DFT results

- ZrTe2 [P-3m1], on the lattice of RhTe2: vdW-DF (remark: doubtful: it relaxed to a cell whose proportions differ from the given one's by over 8%) electronic DOS in a window of about ±0.2 eV centered on the Fermi energy 0.273 states/eV per atom, average v_F 3.957 10⁵ m/s
- SnTh [Pm-3m, no. 221]: PET-OMat-S (machine-learned potential) (remark: doubtful: the cell is unstable against strain in DFT) C11 -53.42 GPa, C12 138.7 GPa, C44 -17.46 GPa
- ordered Hf0.5Zr0.5SiO4 [Pm, no. 6]: GGA-PBE V/N 10.4 Å^3/atom
- AlGa2P3 [Imm2, no. 44]: GFN1-xTB (tight binding) bulk elastic modulus 69 GPa
- Ba4P2FCl [C2/m, no. 12]: GGA-PBEsol calculated lowest direct bandgap 0.987 eV
- InAlSb2 [P3m1]: r²SCAN polycrystalline transverse sound velocity 2.315 km/s, Debye temperature from elastic constants 241.0 K
- ordered Ge2SbBr0.5I0.5 [Cm, no. 8]: PET-MAD-S 1.6 (machine-learned potential) ΔH_f 0.06 eV/atom
- Al2Pd [Fm-3m, no. 225]: PW91 V/N 17.5 Å^3/atom
- Si3GeN4SeO [P1, no. 1], biaxially strained by -0.75% in the (100) plane: GGA-PBEsol E(ε) − E(0) 1.509 meV per atom, ⟨σ_∥⟩ (tension positive) -2.408 GPa
- FeCo3S8 [R-3], +2% biaxial strain in the (0001) plane: GGA-PBE length of lattice vector a 7.897 angstrom, lattice parameter c 9.365 angstrom, mass density 4.818 g/cm^3, mean NN distance 2.219 angstrom, smallest first-neighbour distance of sulfur 2.112 angstrom, longest S–neighbour distance in the first coordination sphere 2.335 angstrom
- Al2GaLa2As [Imm2, no. 44], (001) biaxial strain, ε_∥ = +2.4%, ε_⊥ = 0: GGA-PBE electronic DOS in a window of about ±0.2 eV centered on the Fermi energy 0.267 states/eV per atom, E(ε) − E(0) 11.61 meV per atom, ⟨σ_∥⟩ (tension positive) 2.989 GPa
- Lu2TaNbO8 [P2]: WC hole effective mass (harmonic mean over directions) 1.905 m0
- ordered Sn0.75Si0.25C [P-43m, no. 215]: r²SCAN (remark: doubtful: it includes the strain energy of another functional's geometry) ΔH_f 0.50 eV/atom
- ordered NaTa0.5Nb0.5O3 [R3, no. 146]: vdW-DF-C09 ΔH_f -2.90 eV/atom
- SnCP2H5I3 [Amm2, no. 38]: PBE+D3(BJ) electron effective mass 0.28 m0
- SnSi6C7 [R3m]: GFN1-xTB (tight binding) calculated lowest direct bandgap 2.533 eV
- CuK2As [Cmcm, no. 63], at 4.5 GPa: r2SCAN+D3(BJ) electron effective mass 0.37 m0
- Mo2HfN3 [P-6m2, no. 187], biaxially strained by -1.5% in the (10-10) plane: GGA-PBE V/N 10.5 Å^3/atom
- TaNaN2 [R-3m, no. 166], biaxially strained by +4.5% in the (0001) plane: GGA-PBEsol V/N 12.7 Å^3/atom
- ordered As2Se1.5S1.5, nanosheet, uniaxially strained by +2% along a shortest lattice vector: GGA-PBE electron effective mass 0.92 m0
- W2MoTaN4 [P3m1]: GGA-PBEsol length of lattice vector a 2.846 angstrom, lattice parameter c 11.53 angstrom, mass density 14.38 g/cm^3, mean NN distance 2.160 angstrom, smallest first-neighbour distance of tantalum 2.229 angstrom, longest Ta–neighbour distance in the first coordination sphere 2.258 angstrom
- Ti3NbO8 [C2/m, no. 12], biaxially strained by +2.4% in the (001) plane: r²SCAN (remark: doubtful: the average over energy may be far from the value at the Fermi level itself, and can even change the other way) electronic DOS in a window of about ±0.4 eV centered on the Fermi energy 0.324 states/eV per atom, spin polarization P close to the Fermi level 62.45 %
- ordered YSc0.5In0.5N2 [C2/m, no. 12], uniaxial [001] strain of +2.4%: GGA-PBEsol length of lattice vector a 10.86 angstrom, b-axis lattice constant 3.325 angstrom, lattice parameter c 5.947 angstrom, mass density 6.171 g/cm^3, mean NN distance 2.323 angstrom, smallest first-neighbour distance of indium 2.342 angstrom
- Sc4Y3N7 [Cm, no. 8]: r²SCAN ΔH_f -2.08 eV/atom